crystal & space group & method & remark & formation energy [eV per atom] & measured \\
\hline
Si$_{2}$CGe & R3m, No. 160 & r2SCAN & doubtful: it includes the strain energy of another functional's geometry & 0.38 & - \\
rhombohedral germanium selenide & R3m, No. 160 & TPSS & doubtful: it includes the strain energy of another functional's geometry & -0.26 & GeSe (Pnma): formation enthalpy -50.3 kJ/mol (298.15 K) \\
LaCo$_{3}$Ni$_{2}$ & Cmmm, No. 65 & LDA & doubtful: it includes the strain energy of another functional's geometry & -0.06 & - \\
chalcopyrite AgInSe2 & I-42d & r2SCAN & - & -0.54 & formation enthalpy -0.6265 eV/atom \\